compound & symmetry & functional & result \\
\hline
Ga4AlPAs4 & #119 & PBEsol & elastic stiffness constant C13 52.51 GPa; elastic stiffness constant C33 113.7 GPa; elastic stiffness constant C44 55.68 GPa; Poisson's ratio (Voigt–Reuss–Hill average) 0.249; Vickers hardness (empirical model) 6.656 GPa; vL (polycrystal) 5.259 km/s \\
TaNbN2 & P-6m2 & PBE & elastic stiffness constant C13 166.6 GPa; elastic stiffness constant C33 637.2 GPa; elastic stiffness constant C44 204.9 GPa \\
Al5P2As3 & R3m & PBEsol & elastic stiffness constant C13 41.36 GPa; elastic stiffness constant C33 150.8 GPa; elastic stiffness constant C44 36.71 GPa; Poisson's ratio (Voigt–Reuss–Hill average) 0.272; Vickers hardness (empirical model) 6.314 GPa; vL (polycrystal) 6.465 km/s \\
ordered Sn0.5Si0.5C & #160 & PBE & elastic stiffness constant C13 58.41 GPa; elastic stiffness constant C33 383.7 GPa; elastic stiffness constant C44 98.53 GPa \\
AgCuAl & #156 & PBEsol & elastic stiffness constant C13 80.84 GPa; elastic stiffness constant C33 218.4 GPa; elastic stiffness constant C44 37.36 GPa \\
Al5PAs4 & R3m & PBE & elastic stiffness constant C13 34.62 GPa; elastic stiffness constant C33 140.8 GPa; elastic stiffness constant C44 36.41 GPa; Poisson's ratio (Voigt–Reuss–Hill average) 0.254; Vickers hardness (empirical model) 6.219 GPa; vL (polycrystal) 6.094 km/s \\
GeSi11 & #115 & PBE & elastic stiffness constant C13 55.03 GPa; elastic stiffness constant C33 148.9 GPa; elastic stiffness constant C44 73.53 GPa \\
WMoC & P3m1 & PBEsol & elastic stiffness constant C13 232.5 GPa; elastic stiffness constant C33 528.1 GPa; elastic stiffness constant C44 156.7 GPa \\
lithium gallium sulfide (LiGaS2) & #160 & PBE+D3(BJ) & elastic stiffness constant C13 24.83 GPa; elastic stiffness constant C33 70.81 GPa; elastic stiffness constant C44 13.15 GPa \\
InAlS3 & R3c & PBEsol & elastic stiffness constant C13 52.86 GPa; elastic stiffness constant C33 138.4 GPa; elastic stiffness constant C44 34.56 GPa; Poisson's ratio (Voigt–Reuss–Hill average) 0.306; vL (polycrystal) 5.878 km/s; aggregate shear-wave velocity VS 3.106 km/s \\
MgZn2S2Se & #156 & PBE & elastic stiffness constant C13 35.86 GPa; elastic stiffness constant C33 114.1 GPa; elastic stiffness constant C44 20.39 GPa \\
MnBi2Se2Te2 & R-3m & LDA & elastic stiffness constant C13 32.71 GPa; elastic stiffness constant C33 61.33 GPa; elastic stiffness constant C44 33.64 GPa \\